Crystal & Symmetry & System & Method & Remark & E_rel (reference: P3̄1m ordering, 67% unlike pairs) [meV atom⁻¹] \\
\hline
titanium tin oxide (TiSn₂O₆) & P3̄1c & - & MACE-MPA-0 (machine-learned potential) & doubtful: a label or description may not fit the structure that was computed & -55.65 \\
platinum palladium selenide (Pt₂PdSe₆) & P3̄1m & P3̄1m atomic arrangement with 33% mixed pairs & OFR2 & doubtful: it includes the strain energy of another functional's geometry & 3.164 \\
Hf6C2B & P-31c & - & MS0 & doubtful: it includes the strain energy of another functional's geometry & 1.934 \\
TaTi2O6 & P-31m & P-31m order with 33% unlike pairs & DFT (PBEsol) & doubtful & 72.73 \\
Li2TeCl6 & P-31c & - & rev-vdW-DF2 & - & -0.682 \\
hafnium titanium telluride (HfTi₂Te₆) & P3̄1m & P3̄1m atomic arrangement with 33% mixed pairs & HSE06+D3(BJ) & doubtful: it includes the strain energy of another functional's geometry & -1.588 \\
lithium tungsten fluoride (Li₂WF₆) & P3̄1c & - & DFT (r2SCAN) & - & 47.05 \\
calcium lead chloride (Ca₂PbCl₆) & P3̄1c & - & DFT (r2SCAN) & doubtful: it includes the strain energy of another functional's geometry & -0.420 \\
Li₂TeF₆ & P3̄1c & - & DFT (PBEsol) & - & 49.57 \\
zirconium titanium sulfide (Zr₂TiS₆) & P3̄1c & - & optB88-vdW & doubtful: it includes the strain energy of another functional's geometry & -0.119 \\
hafnium niobium telluride (Hf₂NbTe₆) & P3̄1m & P3̄1m atomic arrangement with 33% mixed pairs & PET-OMat-S (machine-learned potential) & doubtful: it includes the strain energy of another functional's geometry & -2.683 \\